Computed values

When the reaction O-H* + SiMe3(NMe2) → O-SiMe3* + HNMe2 (first ligand exchange) on α-cristobalite SiO<sub>2</sub>(101) surface with a single-silanol density of 4.9 nm⁻² (1.63 nm² supercell) is calculated with ωB97M-V//r2SCAN+rVV10 (remark: not checked against measurements), the adsorption energy before reaction (negative if bound) is -0.98 eV, the reaction energy (from the separated reactants to the separated products) is -1.00 eV, the reaction energy (from the separated reactants to the adsorbed products, before desorption) is -1.75 eV and the desorption energy of the gaseous product is 0.76 eV.
When polar orthorhombic (Pca21) HfO2 with Er on 6.25% of the cation sites and compensating vacancies on 1.56% of the O sites ((111) film at +2% biaxial strain, one quasi-random Hf30Er2O63 cell) is calculated with LDA (remark: not checked against measurements), the mean static permittivity (at fixed strain) is 23.9, the static permittivity normal to the film (at fixed strain) is 22.6, the mean optical permittivity is 5.08, the static permittivity along the long axis a (at fixed strain) is 20.3, the static permittivity along b (at fixed strain) is 25.5 and the static permittivity along the polar axis c (at fixed strain) is 25.8.
We ran rev-vdW-DF2 on the reaction Ir(EtCp)(cod)(g) + 81/2 N2O(g) → Ir(s) + 15 CO2(g) + 81/2 N2(g) + 21/2 H2O(g) (cod: 1,5-cyclooctadiene) (remark: this method missed its lab check, putting depositions too far uphill) and found that its electronic reaction energy is -95.07 eV, its reaction free energy with each gas at 1 bar (200 °C) is -114.78 eV, its reaction free energy with each gas at 1 bar (300 °C) is -118.50 eV and its reaction free energy with each gas at 1 bar (400 °C) is -122.29 eV.
When the gas-phase dissociative ionization e⁻ + Rh(NMe2) → Rh + NMe2⁺ + 2 e⁻ is calculated with PBE0-D3(BJ)//ωB97X-D3(BJ) (remark: not checked against measurements; a ground state's spin is unsure; an atom's spin-orbit lowering may be too small; the ion is taken intact, though it has a lower isomer), the thermochemical threshold energy at 0 K is 10.81 eV.
We ran r²SCAN on an O atom (neighbours Ga at 1.74 Å (which has 3 O), Zn at 1.95 Å (4 O), Zn at 2.00 Å (4 O); 3.03 Å from the defect) at an O vacancy (charge +2; the missing O was bonded to 1 In, 1 Ga and 1 Zn; nearest metals Zn at 2.2 Å, Ga at 2.5 Å, In at 2.7 Å, Ga at 3.2 Å and In at 3.4 Å) in a-InGaZnO<sub>4</sub> (cooling rate 3 K/ps) (remark: such values missed their lab check; a learned potential made the glass) and found that its quadrupole coupling C_Q of ¹⁷O is 5.72 MHz and its field-gradient asymmetry η is 0.70.
We ran rev-vdW-DF2//r2SCAN+rVV10 on the reaction HfCl4 → HfCl3* + Cl* at a full inhibitor layer of butylphosphonic acid (bound by BuPO3H2 + OH* → PC4H10O3* + H2O; 3.3 per nm²), less one molecule per cell, on amorphous HfO<sub>2</sub> with 6.7 OH/nm² (surface cell area 1.19 nm²) (remark: not checked against measurements; an unconfirmed saddle; one patch of a glass that a learned potential made) and found that its transition-state energy (relative to the separated reactants) is -1.42 eV, its activation barrier (from the adsorbed state) is 0.10 eV and its shift of the transition-state energy by the inhibitor (inhibited less uninhibited surface, each at its best site) is 0.35 eV.
We ran harmonic transition-state theory on r2SCAN+rVV10//rev-vdW-DF2 on the reaction of adsorbed TiCl<sub>2</sub> with adsorbed H to give adsorbed TiCl and adsorbed HCl on Al-terminated γ-TiAl(110) (remark: the same calculation in rev-vdW-DF2 missed its lab check on barriers; the energy of spin polarization is rev-vdW-DF2's; the slab's lower magnetic state isn't used) and found that its log10 of the forward rate constant in s⁻¹ (200 °C, per site at unit coverages) is -14.3, its log10 of the forward rate constant in s⁻¹ (300 °C, per site at unit coverages) is -9.3, its log10 of the forward rate constant in s⁻¹ (400 °C, per site at unit coverages) is -5.7 and its log10 of the backward rate constant in s⁻¹ (300 °C, per site at unit coverages) is 12.1.
When Ta(HI)(NH)* → Ta(NH)* + HI* on the N-terminated ε-TaN(10-11) surface is calculated with rev-vdW-DF2, the Ta-I distance in the transition state (breaking bond) is 3.64 Å, the magnitude of the transition state's imaginary frequency (rigid slab) is 24 cm-1, the net Bader charge on the adsorbate in the transition state is 0.50 e and the zero-point correction to the forward barrier is 0.00 eV.
When the gas-phase reaction e + NbCl → Cl⁺ + Nb + 2e is calculated with B2GP-PLYP-D3(BJ)//ωB97X-D3(BJ) (remark: not checked against measurements), the thermochemical threshold energy at 0 K is 17.46 eV.
We ran ωB97M-V//ωB97X-D3(BJ) on the appearance of I⁺ from gaseous IrI(CO)₃ under electron impact (co-products: Ir(CO)₃ + 2 e⁻) (remark: not checked against measurements; includes a large, rough spin-orbit shift) and found that its thermochemical threshold energy at 0 K is 13.29 eV.
When the reaction Hf(NMe2)4 → C8H23HfN4* + H* (by C-H scission; Hf(NMe2)4 = tetrakis(dimethylamido)hafnium) at a full inhibitor layer of (dimethylamino)trimethylsilane (bound by SiMe3(NMe2) → SiC5H14N* + ½ H2; 2.0 per nm²), less one molecule per cell, on pristine Mo(110) (surface cell area 1.54 nm², p = 10 Pa) is calculated with transition-state theory on rev-vdW-DF2//r2SCAN+rVV10 (remark: not checked against measurements; its electronic state is in doubt; with estimated vibrations), the Arrhenius activation energy of the reaction from the adsorbed state (250 °C) is 0.29 eV, the log10 of the rate constant of the reaction from the adsorbed state in s⁻¹ (250 °C) is 10.3, the log10 of the reverse rate constant in s⁻¹ (250 °C) is 6.6 and the log10 of the reaction probability per collision (250 °C) is 0.0.
We ran r²SCAN on the Σ5 (430)/(100)[001] asymmetric tilt grain boundary in diamond-cubic Si (remark: not checked against measurements) and found that its work of separation to the crystal's plain, relaxed faces is 3.59 J/m² and its work of cleaving the perfect crystal on the boundary's planes is 4.03 J/m².
We ran PBEsol on Pt on Co's site in fluorite-type CoSi2 (Fm-3m) (remark: not checked against measurements) and found that its relaxation volume is 9.0 Å³, its slope of the formation energy with tensile biaxial strain in the (001) plane is -85 meV/% and its slope of the formation energy with tensile strain under uniaxial stress along [100] is -26 meV/%.
When a Cl atom (bonded to 3 W of the surface; one of 3 alike) of reacted Si(nPr)Cl3 (split into C3H7Si (on W) and 3 × Cl (on W)) on bare W(110) surface (θ = 0.88 nm⁻²) is calculated with r2SCAN ΔSCF on r2SCAN+rVV10 geometries (remark: its lab check passed, but had no case like this; other products may be lower), the core-level Cl 2p3/2 binding energy (from the Fermi level, calibrated to one measured line) is 199.62 eV.
When the Si-O bond-breaking step in wet etching of Hf silicate by aqueous HF (cluster model Si(OH)<sub>3</sub>-OHf(OH)<sub>3</sub>) (3 additional explicit water molecules, 1 M etchant, associative mechanism) is calculated with r2SCAN-D4/SMD//B3LYP-D4 (remark: this method missed its lab check; includes the metal's uptake of water; the metal may hold too few waters; forms with a further bridge, which can be much lower, were left out), the Gibbs energy of the product complex relative to the separated reactants (25 °C) is -38.3 kJ/mol.
We ran r2SCAN ΔSCF on r2SCAN+rVV10 geometries on a Ru atom (in C7H9Ru; bonded to 5 C, and to 3 O of the surface) of the adsorbed product of the step O-H* + Ru(EtCp)2 → O-Ru(EtCp)* + EtCpH on hydroxylated α-Al<sub>2</sub>O<sub>3</sub>(0001) surface with 15.3 bridging OH groups per nm² (θ = 0.73 nm⁻²) (remark: its lab check passed, but had no case like this; its calibration, in a metal, may not carry over; the product may have lower forms; less sure for a transition metal in a compound) and found that its core-level Ru 3d5/2 binding energy (from the vacuum level of the adsorbate-free surface, calibrated to one measured line) is 284.34 eV.
We ran r2SCAN+rVV10 on the reaction SiH2Cl2(g) → SiHCl2* + H* (dissociative adsorption) at two neighbouring atoms of a step's edge (bare C and bare C) on stepped 4H-SiC(0001) surface with bilayer steps, H-terminated except at the reaction site (2.62 nm² supercell) and found that its zero-point correction to the activation barrier (from the adsorbed state) is -0.09 eV, its zero-point correction to the transition-state energy (relative to the separated reactants) is -0.09 eV, its zero-point correction to the adsorption energy before reaction is 0.01 eV and its zero-point correction to the reaction energy (from the separated reactants to the product) is 0.15 eV.
We ran HSE06 on r2SCAN+rVV10 geometries on NdGaO<sub>3</sub> in the ilmenite (FeTiO3-type) structure (R-3 structure at its equilibrium lattice parameters) (remark: not checked against measurements; the ilmenite-type cell's phonons weren't tested; 4f levels left out) and found that its calculated band gap is 5.37 eV.
We ran scalar-relativistic CCSD(T) on an isolated pair of neutral Cu and Ir atoms (lowest electronic state found, relative to the separate atoms) (remark: not checked against measurements; lacks spin-orbit coupling, which matters here) and found that its interaction energy (1 Å apart) is 156.8 eV, its interaction energy (1.1 Å apart) is 96.02 eV, its interaction energy (1.2 Å apart) is 58.99 eV, its interaction energy (1.3 Å apart) is 36.22 eV, its interaction energy (1.4 Å apart) is 22.08 eV and its interaction energy (1.5 Å apart) is 13.20 eV.
We ran PBEsol on rescaled r2SCAN geometries on cleavage on the (311) plane of MgAl2O4 (Fd-3m) (spinel structure, a cut that shares one atomic plane's atoms between the two sides, with O outermost on both sides) (remark: not checked against measurements; may depend on the slab's thickness) and found that its relaxed work of separation (both faces together, in the 1×1 cell) is 3.89 J/m².
When interstitial H in a stack of orthorhombic Hf0.5Zr0.5O2 between TiN(111) electrodes with 5.6 more O per nm² (2.5 Å from the electrode's outer plane at interface 1, 6.3×10¹³ per cm²) is calculated with HSE06 (remark: one site in one model; run without spin; not checked against measurements), the formation energy at the electrode's Fermi level (against H2 molecules) is 0.15 eV.
We ran PBEsol on lithium- and yttrium-codoped wurtzite ZnO, with 16.7% and 16.7% of cation sites occupied, respectively (zero external stress, random alloy modelled by one Zn<sub>32</sub>Li<sub>8</sub>Y<sub>8</sub>O<sub>48</sub> SQS) (remark: not checked against measurements) and found that its static permittivity perpendicular to c (at fixed strain) is 10.68 and its static permittivity along c (at fixed strain) is 13.84.
When the appearance of F⁺ from gaseous SiF<sub>2</sub>(SH) under electron impact (co-products: SiF(SH) + 2 e⁻) is calculated with r2SCAN-D4//ωB97X-D3(BJ) (remark: not checked against measurements), the thermochemical threshold energy at 0 K is 22.39 eV.
We ran r2SCAN-D4//ωB97X-D3(BJ) on the gas-phase dissociation TiCpF3 → TiCpF2 + F (remark: not checked against measurements) and found that its bond dissociation energy at 0 K is 5.62 eV.